Calculated properties

| Crystal | Symmetry | Theory | Result |
|---|---|---|---|
| Ti3Pd2Sn3 | P-62m | r²SCAN | shortest Pd–Sn distance 2.80 angstrom; shortest Ti–Pd distance 2.80 angstrom |
| Ir2NiMg8 | C2/m, no. 12 | r²SCAN | shortest Mg–Ni distance 2.57 angstrom; shortest Mg–Ir distance 2.68 angstrom; nearest-neighbour spacing d(Mg–Mg) 2.81 angstrom |
| Ca2Pd5Zn2Ga | P4/mbm | r²SCAN | shortest Pd–Zn distance 2.50 angstrom; shortest Pd–Ga distance 2.71 angstrom; shortest Ca–Zn distance 2.77 angstrom |
| In2Au3Sb2 | C2/m, no. 12 | r²SCAN | shortest Au–Sb distance 2.73 angstrom; shortest Au–In distance 2.77 angstrom |
| W2InCuO8 | C2/c, no. 15 | r²SCAN | shortest W–O distance 1.80 angstrom; shortest Cu–O distance 2.07 angstrom; shortest In–O distance 2.12 angstrom |
| cubic perovskite TaSrO3 | - | r²SCAN | shortest Ta–O distance 2.02 angstrom; shortest Sr–O distance 2.85 angstrom |
| GaPt2Hf2Sb | I-42d, no. 122 | r²SCAN | shortest Hf–Pt distance 2.65 angstrom; shortest Pt–Ga distance 2.69 angstrom; shortest Pt–Sb distance 2.73 angstrom |
| Ti6RhN4 | Cmcm, no. 63 | r²SCAN | shortest Ti–N distance 2.03 angstrom; shortest Rh–Ti distance 2.47 angstrom |
| Be2Li2O3 | C2/c, no. 15 | r²SCAN | shortest Be–O distance 1.60 angstrom; shortest Li–O distance 1.91 angstrom |
| RuCuSr2O6 | I4/m, no. 87 | r²SCAN | shortest Cu–O distance 1.87 angstrom; shortest Ru–O distance 1.94 angstrom; shortest Sr–O distance 2.61 angstrom |
| AgSe2 | Pnnm | r²SCAN | nearest-neighbour spacing d(Se–Se) 2.31 angstrom; shortest Ag–Se distance 2.75 angstrom |
| Ru2MnMgC | P4/mmm, no. 123 | r²SCAN | shortest Mn–C distance 1.96 angstrom; shortest Ru–C distance 2.04 angstrom; shortest Mg–Ru distance 2.82 angstrom |
| CoFe3YB | P6/mmm, no. 191 | r²SCAN | shortest Fe–B distance 2.12 angstrom; shortest Fe–Co distance 2.47 angstrom; shortest Y–B distance 2.94 angstrom; shortest Y–Co distance 2.94 angstrom |
| RbTl(BH4)2 | R-3m | r²SCAN | shortest B–H distance 1.23 angstrom; shortest Tl–H distance 2.88 angstrom; shortest Rb–H distance 2.89 angstrom |
| Ir4Mg2SrSi4 | I-42m, no. 121 | r²SCAN | shortest Ir–Si distance 2.28 angstrom; shortest Mg–Ir distance 2.83 angstrom; shortest Sr–Si distance 3.16 angstrom |
| RhCr2Te6 | P-31m, no. 162 | r²SCAN+rVV10 | shortest Rh–Te distance 2.66 angstrom; shortest Cr–Te distance 2.70 angstrom |
| Th2Fe17H3 | R-3m | r²SCAN | shortest Fe–H distance 1.90 angstrom; nearest-neighbour spacing d(Fe–Fe) 2.40 angstrom; shortest Th–H distance 2.51 angstrom |
| Dy3Pt2Ga9 | Immm | r²SCAN | nearest-neighbour spacing d(Ga–Ga) 2.49 angstrom; shortest Pt–Ga distance 2.53 angstrom; shortest Dy–Ga distance 3.00 angstrom |
| YFe2B6 | Immm | r²SCAN | nearest-neighbour spacing d(B–B) 1.71 angstrom; shortest Fe–B distance 2.05 angstrom; shortest Y–B distance 2.72 angstrom |
| V3CsBr12 | R3c, no. 161 | r²SCAN+U+rVV10 | shortest V–Br distance 2.30 angstrom; shortest Cs–Br distance 3.63 angstrom |
| HgSiTe3 | C2/m, no. 12 | r²SCAN+rVV10 | shortest Si–Te distance 2.52 angstrom; shortest Hg–Te distance 2.86 angstrom |
| Cd2Ag3Cl8 | C2/m, no. 12 | r²SCAN+rVV10 | shortest Ag–Cl distance 2.56 angstrom; shortest Cd–Cl distance 2.57 angstrom |
| Na3PoS2 | Ibam, no. 72 | r²SCAN+rVV10 | shortest Na–S distance 2.75 angstrom; shortest Po–S distance 2.75 angstrom |
| Ni2CuCaBa2F14 | C2/c, no. 15 | r²SCAN+U | shortest Ni–F distance 1.79 angstrom; shortest Cu–F distance 1.89 angstrom; shortest Ca–F distance 2.26 angstrom; shortest Ba–F distance 2.69 angstrom |
| Pt7CaSb2P2 | I4/mmm, no. 139 | r²SCAN | shortest Pt–P distance 2.31 angstrom; shortest Pt–Sb distance 2.69 angstrom; shortest Ca–Pt distance 2.78 angstrom |
| Ga11O15N | P1, no. 1 | r²SCAN | shortest Ga–O distance 1.82 angstrom; shortest Ga–N distance 1.87 angstrom |
| Sc3TiPd4 | I4/mmm | r²SCAN | shortest Sc–Pd distance 2.78 angstrom; shortest Ti–Pd distance 2.78 angstrom |
| Au2BaSiSeS3 | P1, no. 1 | r²SCAN+rVV10 | shortest Si–S distance 2.14 angstrom; shortest Si–Se distance 2.30 angstrom; shortest Au–S distance 2.33 angstrom; shortest Ba–S distance 3.25 angstrom |
| Ir2NiGe4 | C2/m, no. 12 | r²SCAN | shortest Ni–Ge distance 2.38 angstrom; shortest Ir–Ge distance 2.40 angstrom |
| WFeP | P21/m | r²SCAN | shortest Fe–P distance 2.16 angstrom; shortest W–P distance 2.34 angstrom |
| Zr2CsBr9 | P2/c, no. 13 | r²SCAN+rVV10 | shortest Zr–Br distance 2.51 angstrom; shortest Cs–Br distance 3.75 angstrom |
| CoTa2Ti2 | I4/mmm, no. 139 | r²SCAN | shortest Ti–Co distance 2.65 angstrom; shortest Ti–Ta distance 2.82 angstrom |